DFT results

| crystal | symmetry | method | net magnetic moment μ [μB per atom] |
|---|---|---|---|
| MoLaB4 | No. 65 | r²SCAN+rVV10 | 0.0 |